triclinic NbS₂Br₂ (space group #2) was studied in rVV10, where its cell volume per atom equals 24.9 Å3/atom. monoclinic ordered Cs₂Te₀.₅Se₀.₅S₂ (space group #8) was studied in HSE06 hybrid DFT, where its cell volume per atom equals 37.4 Å3/atom.